Simulation summary

ScCd2 (P6/mmm), on the lattice of ScZn2 by PET-MAD-S 1.6 (machine-learned potential) (remark: without LO-TO splitting) => maximum zone-center phonon frequency (no LO-TO splitting) 291 1/cm
ScTaO4 (scandium orthotantalate) (I-4m2), -2.25% uniaxial strain along [001], other dimensions held by DFT (LDA) (remark: without LO-TO splitting) => maximum zone-center phonon frequency (no LO-TO splitting) 703 1/cm
Mg4Ag3Ga (P4/mmm) by SevenNet-l3i5 (machine-learned potential) (remark: without LO-TO splitting) => maximum zone-center phonon frequency (no LO-TO splitting) 211 1/cm
Gd2MnCo2 (Immm) by DFT-PBEsol (remark: not the ground state; without LO-TO splitting) => maximum zone-center phonon frequency (no LO-TO splitting) 235 1/cm
IrNiCuAl3 (P4mm) by DFT-PBEsol (remark: without LO-TO splitting) => maximum zone-center phonon frequency (no LO-TO splitting) 405 1/cm
Ta3Nb2W (Cmmm) by DFT-r2SCAN (remark: without LO-TO splitting) => maximum zone-center phonon frequency (no LO-TO splitting) 208 1/cm
fluorite-type PtAl2 (Fm-3m), +2.4% uniaxial strain along [111], other dimensions held by rVV10+SOC (remark: without LO-TO splitting) => maximum zone-center phonon frequency (no LO-TO splitting) 262 1/cm
In3GaAs4 (P-4m2), on the lattice of In3GaSb4 by DFT-HSE06 (remark: without LO-TO splitting) => maximum zone-center phonon frequency (no LO-TO splitting) 198 1/cm
InAl2As3 (Imm2), at 4 GPa by DFT-r2SCAN (remark: without LO-TO splitting) => maximum zone-center phonon frequency (no LO-TO splitting) 382 1/cm
Sc3InN4 (Pmmm), +2.4% biaxial strain in the (010) plane, other dimensions held by PET-OMat-S+D3(BJ) (machine-learned potential) (remark: without LO-TO splitting) => maximum zone-center phonon frequency (no LO-TO splitting) 544 1/cm
Ga2Se2Te (I41md) by DFT (LDA) (remark: without LO-TO splitting) => maximum zone-center phonon frequency (no LO-TO splitting) 291 1/cm
Ga3Al2BAs6 (P3m1), +1.6% biaxial strain in the (0001) plane by DFT-r2SCAN (remark: without LO-TO splitting) => maximum zone-center phonon frequency (no LO-TO splitting) 630 1/cm
InAlBi2 (P-4m2) by DFT-PBEsol (remark: without LO-TO splitting) => maximum zone-center phonon frequency (no LO-TO splitting) 286 1/cm
Ga6AlP5As2 (R3m) by DFT-r2SCAN (remark: without LO-TO splitting) => maximum zone-center phonon frequency (no LO-TO splitting) 451 1/cm
Ni3Co4Ge2 (P-3m1) by DFT-r2SCAN (remark: doubtful; without LO-TO splitting) => maximum zone-center phonon frequency (no LO-TO splitting) 273 1/cm
KIrSe2 (R-3m) by GAM (remark: without LO-TO splitting) => maximum zone-center phonon frequency (no LO-TO splitting) 193 1/cm
ZnSnBi2 (I-42d) by DFT (LDA) (remark: without LO-TO splitting) => maximum zone-center phonon frequency (no LO-TO splitting) 180 1/cm
Ca2Mg3Zn (R-3m) by DFT-PBEsol (remark: without LO-TO splitting) => maximum zone-center phonon frequency (no LO-TO splitting) 304 1/cm
Ca3GaO (Pm-3m), +0.8% biaxial strain in the (001) plane by MACE-MPA-0 (machine-learned potential) (remark: without LO-TO splitting) => maximum zone-center phonon frequency (no LO-TO splitting) 279 1/cm
CuSiSO2 (Pmc21), at 4 GPa by r2SCAN+D3(BJ) (remark: without LO-TO splitting) => maximum zone-center phonon frequency (no LO-TO splitting) 979 1/cm
NaAlAsH (P63mc), at 12 GPa by PBEsol+D3(BJ)-ATM (remark: without LO-TO splitting) => maximum zone-center phonon frequency (no LO-TO splitting) 1793 1/cm
KAgZn3O4 (Cm) by MACE-MPA-0 (machine-learned potential) (remark: without LO-TO splitting) => maximum zone-center phonon frequency (no LO-TO splitting) 522 1/cm
Zr2NbCo6Sn3 (Immm) by PET-OMat-S (machine-learned potential) (remark: without LO-TO splitting) => maximum zone-center phonon frequency (no LO-TO splitting) 217 1/cm
spinel MgV2O4 (Fd-3m), +1.6% uniaxial strain along [001] by DFT-r2SCAN (remark: not the ground state; without LO-TO splitting) => maximum zone-center phonon frequency (no LO-TO splitting) 681 1/cm